| formula | space group | case | functional | remark | result |
|---|---|---|---|---|---|
| ZrN (zirconium nitride) | P6$_{3}$/mmc | neutral Zr-site vacancy, under +0.8% of biaxial strain in the (0001) plane, 36-atom cell, Zr-rich | LAK | doubtful: it includes the strain energy of another functional's geometry | defect formation energy 3.47 eV |
| WMoTe$_{4}$ (tungsten molybdenum telluride) | P$\bar{6}$m2 | Fe at the Mo position, 1 in 4 | rev-vdW-DF2 | - | energy of substitution 1.49 eV |
| In4P3As | Cm | - | PBEsol | - | formation enthalpy -0.21 eV atom⁻¹ |
| BaSrZrTiO6 | Pmmm | - | LDA | - | directional harmonic mean hole mass ⟨1/m$_{h}$*⟩⁻¹ 1.254 m₀ |
| ScAgBr$_{4}$ (scandium silver bromide) | P2/m | 2D slab, 2 layers | PBE+D3(BJ) | - | mean NN distance 2.678 angstrom; thickness t measured between outermost atomic centres 9.434 angstrom; mean interlayer spacing ⟨d⟩ 6.218 angstrom |
| ZrTiGe$_{2}$ (zirconium titanium germanide) | Amm2 | (010) face, 3.9 Å film | PBE | - | workfunction 3.95 eV |
| S$_{3}$Se$_{5}$Sn$_{4}$ | Cm | 2D slab, 1 layer | r²SCAN+D3(BJ) | doubtful | CBM depth below vacuum 5.25 eV |
| SSe$_{3}$Sn$_{2}$ | P$\bar{3}$m1 | - | HSE03 | - | theoretical widest gap in the density of states around E$_{F}$ 1.171 eV; theoretical occupied-unoccupied gap 1.171 eV |
| Ge$_{4}$Si | C2/m | (100) face, 17.4 Å film, hydrogen-capped | PBE | - | γ (relative to bulk and molecular H$_{2}$) 0.425 J/m² |
| As | Cmce | sheet, 2 layers | r²SCAN+D3(BJ) | - | CBM depth below vacuum 4.01 eV |
| NiTe (nickel telluride) | - | (10$\bar{1}$0) thin film, about 14 Å thick, with S for the outermost Te | PBEsol | - | mean NN distance 2.531 angstrom; thickness t measured between outermost atomic centres 11.58 angstrom; distance from a substituent to the closest unsubstituted atom of the slab 2.465 angstrom |
| HfZrO4 | Pmmn | (100) surface, 7.1 Å film | PBE | - | CBM depth below vacuum 2.42 eV |
| NbW2MoSe8 | P-6m2 | neutral Nb-on-W antisite, 36-atom cell | r²SCAN+D3(BJ) | - | electronic DOS in a window of about ±0.4 eV centered on the Fermi energy 0.314 states/eV per atom |
| NiCu$_{2}$ intermetallic | Fm$\bar{3}$m | (111) face, 12.7 Å film | MEAM (force field) | - | surface energy 0.94 J/m² |
| Mn$_{3}$Co intermetallic | Pm$\bar{3}$m | - | SCAN | doubtful | electronic DOS in a window of about ±0.4 eV centered on the Fermi energy 1.280 states/eV per atom |
| CGe$_{3}$Si$_{2}$ | Cm | neutral Si-site vacancy (next to 1 C), 36-atom cell | PBEsol | - | maximum host-atom displacement Δr$_{max}$ 0.440 angstrom |